DFT results

ordered BaSe0.5S0.5 [R-3m], substitutional nitrogen impurity at the selenium site (N(Se)) / r²SCAN+rVV10 with HSE06 band edges / full width at half maximum of the emission band at 300 K for hole capture at charge -1: 0.44 eV
wolframite-type ZnWO4, oxygen vacancy (V(O)), at (x, y, z) = (0.28, 0.39, 0.06), Wyckoff 4g / r²SCAN with HSE06 band edges (remark: further charges may be stable) / (+2/+1) CTL above the VBM: 3.17 eV / (+2/+1) CTL below the CBM: 1.21 eV / (+1/0) CTL above the VBM: 3.41 eV / (+1/0) CTL below the CBM: 0.98 eV / (0/-1) CTL above the VBM: 4.08 eV / (0/-1) CTL below the CBM: 0.31 eV
Ca3Au2Bi2 intermetallic [Cmmm], (010) slab, terminated by a half layer of Ca, with Bi beneath / r²SCAN+rVV10 / work function Φ: 2.34 eV
potassium plutonium bromide KPu3Br8 [Pm-3m] / r²SCAN+rVV10 / magnetization M: 1.42 μB/atom
gallium oxide Ga2O3 [C2/m], migration of the phosphorus interstitial, β-phase, q=+3 / HSE06 / migration barrier along [0 1 0]: 2.11 eV
molybdenum telluride MoTe2 [Cmce], (001) slab, Te-terminated, with Mo, pattern: 2 of 2 that end so beneath / r²SCAN+rVV10 / surface energy: 0.17 J/m²
lanthanum magnesium antimonide La6Mg23Sb [Fm-3m], neutral antimony vacancy (V(Sb)), antimony chemical potential at its upper limit / r2SCAN / formation energy before geometry optimization: 3.67 eV
Bi14O16(SeO4)5 [C2], O vacancy, site 4c at 0.23 0.22 0.31 / r²SCAN with HSE06 band edges (remark: further charges may be stable) / (+2/+1) CTL above the VBM: 2.51 eV / (+2/+1) CTL below the CBM: 1.35 eV / (+1/0) CTL above the VBM: 2.79 eV / (+1/0) CTL below the CBM: 1.07 eV
HgCd2Se3 [Cc], F on Se's site, site 4a at 0.37 0.42 0.12, in the growth that favours it most / r²SCAN+rVV10 with HSE06 band edges / E_form (EF at midgap): 0.70 eV
Au2 Si1 Sr1 Te4 [I222], (010) slab, AuTe2-terminated, with SrSi beneath, from the bulk band edges / HSE06 / electron affinity: 4.40 eV
diamond cubic Si, complex formed by a substitutional indium impurity and a substitutional gallium impurity (In(Si)–Ga(Si)) / HSE06 (remark: shallow levels aren't counted) / highest charge state in which the defect is stable: 0 e / lowest charge at which the defect is stable: -2 e
Co5Ir3 intermetallic [C2/c], neutral cobalt vacancy (V(Co)), 8f position, fractional coordinates 0.25, 0.04, 0.74, cobalt-rich environment / r2SCAN / formation energy before geometry optimization: 1.86 eV / variation of the total magnetic moment: -1.5 Bohr magnetons